Simulation summary

Compound, Space group, Case, Theory, Remark, Result
the reaction MoO2Cl2* + H* → MoO2Cl* + HCl* on Mo/Si-terminated tetragonal MoSi2(110), -, -, harmonic transition-state theory on rev-vdW-DF2, "this method missed its lab check on barriers; probably too high; only an estimate, as no saddle converged", "log10 of the forward rate constant in s⁻¹ (200 °C, per site at unit coverages) -2.6; log10 of the forward rate constant in s⁻¹ (300 °C, per site at unit coverages) 0.5; log10 of the forward rate constant in s⁻¹ (400 °C, per site at unit coverages) 2.7; log10 of the backward rate constant in s⁻¹ (300 °C, per site at unit coverages) 10.3"
"methylated amorphous SiO2 (a model of SiOCH), with 2.8 Si-CH3 and 1.4 OH per nm², carrying the product of O-H* + Ru(EtCp)(dmpd) → O-Ru(EtCp)* + Hdmpd", -, "H2 adsorbed, 1.45 nm² cell", transition-state theory on rev-vdW-DF2//r2SCAN+rVV10, not checked against measurements; one patch of a glass that a learned potential made; the precursor's own reaction is doubtful; the slab may have a lower form, Arrhenius activation energy of molecular desorption (250 °C) 0.32 eV; log10 of the rate constant of molecular desorption in s⁻¹ (150 °C) 11.5; log10 of the rate constant of molecular desorption in s⁻¹ (250 °C) 12.2; log10 of the rate constant of molecular desorption in s⁻¹ (350 °C) 12.7; log10 of the rate constant of molecular desorption in s⁻¹ (450 °C) 13.1
bare RuAl(110), -, "N atom (bonded to 2 H and C, and to Ru of the surface) of intact adsorbed tBuNH2, coverage 1.00 per nm²", PBEsol ΔSCF on r2SCAN+rVV10 geometries, "its lab check passed, but had no case like this", "core-level N 1s binding energy (from the Fermi level, calibrated to one measured line) 399.78 eV"
Gd-doped wurtzite GaN with Gd on 16.7% of cation sites, -, "(0001) film at -2% biaxial strain, one quasi-random Ga40Gd8N48 cell, single domain", DFT-PBEsol, not checked against measurements, "piezoelectric constant e33 0.74 C/m²; piezoelectric constant e31 -0.64 C/m²; piezoelectric constant e15 -0.47 C/m²; piezoelectric constant e31,f of a clamped film -0.92 C/m²"
the aqueous cleavage of the Si-O bond of Si(OH)F2-OSiH3 (a cluster model of SiO2) by HF with H3PO4, -, "3 further explicit waters, etchant at 1 mol/L, its parts already together, associative path", PBE0-D3(BJ)/SMD//B3LYP-D4, this method missed its lab check, "Gibbs energy of the reactant complex relative to the separated reactants (25 °C) 12.8 kJ/mol; Gibbs energy of the first transition state relative to the separated reactants (Si-F forms and H transfer, 25 °C) 36.7 kJ/mol; Gibbs energy of the first intermediate relative to the separated reactants (adduct, 25 °C) 17.0 kJ/mol; Gibbs energy of the second intermediate relative to the separated reactants (adduct, 25 °C) 43.7 kJ/mol; Gibbs energy of the product complex relative to the separated reactants (25 °C) 20.6 kJ/mol"
hydrogenated amorphous silicon carbon nitride (SiCN:H) with 39 at.% H (model composition Si₃₆N₂₂C₂₈H₅₄), -, "reaction Si-H + CH3OH → Si-OCH3 + H2 of one molecule with one Si-H bond, at one 1.49 Å bond picked for a low product, with the attacked Si bonded to 1 H, 1 N and 2 C, and the leaving H to 1 Si", rev-vdW-DF2 on r2SCAN+rVV10 geometries, "barely checked against measurements; the glass is a bond-switching model; probably about 0.2 eV too low, to judge by coupled cluster on molecules", transition-state energy (relative to the free gas and the empty glass) 1.16 eV; activation barrier (from the molecule's lowest state beside the bond) 1.69 eV
Ge, Fd-3m, "recoiling Ge atom, bonded to 4 Ge, 144-atom cell at 0 K, kicked about 3° off [111], 3° from pointing at a bonded neighbour, on a line that passes 0.1 Å from the Ge atom 2.5 Å ahead", r2SCAN molecular dynamics, -, greatest kinetic energy of any other atom (after a recoil of 6.91 eV) 4.5 eV; greatest kinetic energy of any other atom (after a recoil of 8.29 eV) 5.5 eV; greatest kinetic energy of any other atom (after a recoil of 9.95 eV) 6.9 eV; greatest kinetic energy of any other atom (after a recoil of 10.9 eV) 7.7 eV; greatest kinetic energy of any other atom (after a recoil of 11.9 eV) 8.5 eV
CH₃C(O)CHCCHC adsorbed on the Ir (111) facet, -, -, optB88-vdW//rev-vdW-DF2, the same calculation in rev-vdW-DF2 missed its lab check, "formation energy (against CH4(g), H2O(g) and H2(g)) 5.70 eV"
A-lanthanum oxide, -, "substitutional vanadium on the La site, in its lowest form at each charge", DD-r2SCAN, not checked against measurements, transition level above valence band (+1/0) 3.26 eV; pressure coefficient of the transition level's height above the valence band (+1/0) -17 meV/GPa; pressure coefficient of the transition level's depth below the conduction band (+1/0) 21 meV/GPa
CO adsorbed on Ni/Si-terminated NiSi(010) (axes b < a < c), -, -, detailed balance with unit sticking on rev-vdW-DF2, this method missed its lab check on binding energies, log10 of the desorption rate constant in s⁻¹ (200 °C) 3.1; log10 of the desorption rate constant in s⁻¹ (300 °C) 5.3; log10 of the desorption rate constant in s⁻¹ (400 °C) 6.7
OH-terminated monoclinic HfO₂(1̄11) (2.3 terminal and 2.3 bridging OH nm⁻²), -, "aniline adsorbed, 1.31 nm² cell", r2SCAN+rVV10, -, shortest distance from the molecule's N to the surface's Hf 2.41 Å; shortest distance from the molecule's H to the surface's O 1.93 Å; net Bader charge of the adsorbed molecule 0.06 e
gas-phase reaction BiCl2 → BiCl + Cl, -, -, a collision-limit estimate on PBE0-D3(BJ), not checked against measurements; spin-orbit coupling is treated only roughly, log10 of an upper bound on the high-pressure rate constant in s⁻¹ (200 °C) -13.9; log10 of an upper bound on the high-pressure rate constant in s⁻¹ (300 °C) -8.8; log10 of an upper bound on the high-pressure rate constant in s⁻¹ (400 °C) -5.3
ZnHf₂, No. 139, -, optB88-vdW//rev-vdW-DF2, not checked against measurements, energy of formation -0.17 eV/atom
diamond cubic silicon, No. 227, "interstitial H atom complexed with C on a lattice site, in its lowest form at each charge", DFT-r2SCAN, -, "relaxation volume (charge 0) -10.4 Å³; slope of the formation energy with tensile biaxial strain in the (001) plane (charge 0) 79 meV/%; slope of the formation energy with tensile strain under uniaxial stress along [110] (charge 0, minimum over orientations) -18 meV/%; slope of the formation energy with tensile strain under uniaxial stress along [110] (charge 0, maximum over orientations) 92 meV/%"
Rh3 cluster on Ti(0001), -, lowest flat-lying form, DFT-PBEsol, includes a change of the slab's own moment; the program warned about an electronic state; the slab's magnetism may be an artefact, shortest Rh-Rh distance within the cluster 2.76 Å; shortest distance to a surface Ti atom 2.29 Å; net Hirshfeld spin moment on the cluster 0.0 μB; adhesion energy against the free cluster frozen in this shape (positive if bound) 18.43 eV
Mo2N, I41/amd, interstitial Ta, PBEsol on r2SCAN geometries, "not checked against measurements; the host's order may not be its lowest; the perfect host can distort, which makes this less sure; the whole cell distorts, so it may depend on the cell's size; a lower, rearranged form of the interstitial may be missing; it pushes an atom of Mo off its site", solution energy (against bulk Ta) 6.10 eV
monoclinic ZrO2, P21/c, "La migration by the interstitial mechanism, path: the lowest for long-range travel along one line, charge +3", DFT-r2SCAN, a rival form or path lies close; not checked against measurements, migration barrier at a hydrostatic volume change of -1.5% 1.827 eV; migration barrier at a hydrostatic volume change of +1.5% 1.978 eV; migration barrier at +2% biaxial strain in the (001) plane 2.194 eV; migration barrier at -1% strain under uniaxial stress along [100] 1.841 eV; migration barrier at +1% strain under uniaxial stress along [100] 1.968 eV
Si dangling bond back-bonded to three Si atoms near the interface of a Si(001)/SiO₂/ZrO₂ stack, -, "0.6 Å into the Si from interface 1, the upper (001) face of Si against SiO2", HISS, one site in one model; the same calculation in HSE06 failed its lab check, transition level above valence band of Si (+1/0) 0.07 eV; transition level above valence band of Si (0/-1) 1.16 eV
amorphous indium gallium zinc oxide with an atomic ratio of In:Ga:Zn = 1:1:2, -, "In atom (bonded to 5 O and 1 H; to 6 O without the defect; 2.28 Å from the defect) at an O vacancy holding two H (charge +2; as one H on metal and a hydroxyl; the missing O was bonded to 3 In and 1 Zn; nearest metals Zn at 1.9 Å, In at 2.0 Å, In at 2.3 Å, In at 2.9 Å and Zn at 3.7 Å)", DFT-r2SCAN, "not checked against measurements; a learned potential made the glass; without the cell's charged background, about 0.2 eV higher per unit of positive charge; with the core hole its sign may differ", initial-state In 1s binding-energy shift (relative to its element's mean in the defect-free film) 0.89 eV; initial-state In 1s binding-energy shift (relative to the same atom without the defect) 0.65 eV
gas-phase dissociative electron attachment e⁻ + EtPO3H2 → CH3CHP(O)(OH)2 + H⁻, -, parent molecule: ethylphosphonic acid, r2SCAN-D4//ωB97X-D3(BJ), not checked against measurements, thermochemical threshold energy at 0 K 3.29 eV
splitting of CCCHCCC* into co-products CHCCC* and C2* on the (321) face of molybdenum, -, -, optB88-vdW//rev-vdW-DF2, not checked against measurements, reaction energy (each species adsorbed separately) -0.49 eV
alpha-alumina, -, "substitutional F on the O site complexed with substitutional F on the O site, charge -2", DFT-r2SCAN, such values missed their lab check, "initial-state O 1s binding-energy shift from the perfect crystal (one atom 2.5 Å from the defect's centre) -0.99 eV; initial-state O 1s binding-energy shift from the perfect crystal (one atom 2.6 Å from the defect's centre) -2.01 eV; initial-state O 1s binding-energy shift from the perfect crystal (mean over 2 atoms 3.2 Å from the defect's centre, the 3rd highest in value of 3 sorts there) -1.00 eV; initial-state O 1s binding-energy shift from the perfect crystal (one atom 3.2 Å from the defect's centre, the 2nd highest in value of 3 sorts there) -0.85 eV; initial-state O 1s binding-energy shift from the perfect crystal (one atom 3.2 Å from the defect's centre, the highest in value of 3 sorts there) -0.71 eV; initial-state O 1s binding-energy shift from the perfect crystal (one atom 3.5 Å from the defect's centre) -0.68 eV"
Pca21-phase ZrO₂ doped with 6.25% Y and 3.12% Si (cation-site basis) and containing 1.56% compensating O vacancies (O-site basis), -, "stress-free, one quasi-random Zr29Y2SiO63 cell, single domain, axis 1 the long one and 3 along the polarization as counted from fluorite", DFT-HSE06, not checked against measurements, piezoelectric constant d31 -1.6 pm/V; piezoelectric constant d32 -2.1 pm/V; piezoelectric constant d15 0.5 pm/V; piezoelectric constant d24 10.6 pm/V
H-terminated Si₀.₅Ge₀.₅(100)-(2×1) (one H per dimer atom), -, "C atom (in C2H5O2; bonded to H, 2 O and C) of reacted acetic acid (turned into C2H5O2 (with H from the slab, on Si)), coverage 0.82 per nm²", HSE06 ΔSCF on r2SCAN+rVV10 geometries, one random arrangement of the alloy; other products may be lower, "core-level C 1s binding energy (from the vacuum level of the adsorbate-free surface, calibrated to one measured line) 292.65 eV"